Calculated properties

crystal; system; theory; remark; thermochemical threshold E_th(0 K) [eV]
appearance of Br⁺ from gaseous AsFBr under electron impact (co-products: AsF + 2 e⁻); -; B2GP-PLYP-D3(BJ)//ωB97X-D3(BJ); not checked against measurements; 14.36
the gas-phase dissociative electron attachment e⁻ + SbH2I → SbH2⁻ + I; -; PBE0-D3(BJ)//ωB97X-D3(BJ); not checked against measurements; 0.86
YCl2⁺ + SH⁻ channel in the electron-impact ion-pair dissociation of gas-phase YCl2(SH); -; B2GP-PLYP-D3(BJ)//ωB97X-D3(BJ); not checked against measurements; 8.42
gas-phase dissociative ionization e⁻ + GeMeBr → GeBr⁺ + CH3 + 2 e⁻; -; PBE0-D3(BJ)//ωB97X-D3(BJ); not checked against measurements; 9.97
the gas-phase ion-pair formation e⁻ + GaOCl → GaO⁺ + Cl⁻ + e⁻; -; ωB97M-V//ωB97X-D3(BJ); "not checked against measurements; unsure, as CCSD(T) disagrees"; 9.83
the gas-phase dissociative ionization e⁻ + InMe(OSiH3) → In(OSiH3) + CH3⁺ + 2 e⁻; -; B2GP-PLYP-D3(BJ)//ωB97X-D3(BJ); not checked against measurements; 10.22
gas-phase dissociative electron attachment e⁻ + APTES → Si(OEt)3⁻ + NH2CH2CH2CH2; parent molecule: (3-aminopropyl)triethoxysilane; PBE0-D3(BJ)//ωB97X-D3(BJ); not checked against measurements; 2.52
the gas-phase ion-pair formation e⁻ + W(CO)4(PH3) → W(CO)4⁻ + PH3⁺ + e⁻; -; ωB97M-V//ωB97X-D3(BJ); not checked against measurements; 9.55
gas-phase DEA pathway of HfF2(NH2) with HfF2⁻ as the ionic fragment and NH2 as the neutral fragment; -; r2SCAN-D4//ωB97X-D3(BJ); not checked against measurements; 3.70
gas-phase dissociative electron attachment e⁻ + Zn(OH)(dmap) → Zn(dmap) + OH⁻; dmap: 1-dimethylamino-2-propoxo; B2GP-PLYP-D3(BJ)//ωB97X-D3(BJ); not checked against measurements; 2.59
dissociative electron ionisation of an isolated CHF2CF2 molecule into CHF2⁺, neutral CF2 and 2 outgoing electrons; parent molecule: 1,1,2,2-tetrafluoroethyl radical; B2GP-PLYP-D3(BJ)//ωB97X-D3(BJ); not checked against measurements; 11.05
dissociative electron attachment to gas-phase AlH(NH2)2 yielding H⁻ and Al(NH2)2; -; ωB97M-V//ωB97X-D3(BJ); not checked against measurements; 3.06
gas-phase ion-pair formation e⁻ + IrCp(CO)(py) → Ir(CO)(py)⁺ + Cp⁻ + e⁻; py: pyridine; PBE0-D3(BJ)//ωB97X-D3(BJ); not checked against measurements; 8.39
gas-phase dissociative electron attachment e⁻ + Mg(vinyl)2 → Mg(vinyl) + C2H3⁻; -; ωB97M-V//ωB97X-D3(BJ); not checked against measurements; 2.45
the gas-phase ion-pair formation e⁻ + Se(iPr) → Se⁻ + iPr⁺ + e⁻; -; PBE0-D3(BJ)//ωB97X-D3(BJ); not checked against measurements; 7.91
the gas-phase ion-pair formation e⁻ + SnMe3(NCO) → SnMe2(NCO)⁺ + CH3⁻ + e⁻; -; r2SCAN-D4//ωB97X-D3(BJ); not checked against measurements; 9.81
gas-phase dissociative electron attachment e⁻ + GaMe3(AsH3) → GaMe2(AsH3)⁻ + CH3; -; CCSD(T)//ωB97X-D3(BJ); not checked against measurements; 2.29
gas-phase dissociative ionization e⁻ + Ru(CO)(PMe3) → Ru(CO) + PMe3⁺ + 2 e⁻; -; B2GP-PLYP-D3(BJ)//ωB97X-D3(BJ); "not checked against measurements; a ground state's spin is unsure"; 9.94
appearance of Cl⁺ from gaseous CH2ClCH2Cl under electron impact (co-products: CH2ClCH2 + 2 e⁻); parent molecule: 1,2-dichloroethane; PBE0-D3(BJ)//ωB97X-D3(BJ); -; 16.48
gas-phase ion-pair formation e⁻ + YH(NHMe)2 → YH(NHMe)⁻ + NHMe⁺ (rearranged) + e⁻; -; CCSD(T)//ωB97X-D3(BJ); not checked against measurements; 8.96
gas-phase ion-pair formation e⁻ + SiEtF3 → SiF3⁻ + C2H5⁺ + e⁻; -; PBE0-D3(BJ)//ωB97X-D3(BJ); not checked against measurements; 9.88
appearance of Br⁺ from gaseous SiOFBr under electron impact (co-products: SiOF + 2 e⁻); -; CCSD(T)//ωB97X-D3(BJ); not checked against measurements; 15.33
the gas-phase ion-pair formation e⁻ + IrH2F → IrHF⁺ + H⁻ + e⁻; -; ωB97M-V//ωB97X-D3(BJ); not checked against measurements; 11.72
gas-phase dissociative ionization e⁻ + TiCl3(OSiMe3) → TiCl3⁺ + OSiMe3 + 2 e⁻; -; ωB97M-V//ωB97X-D3(BJ); not checked against measurements; 13.79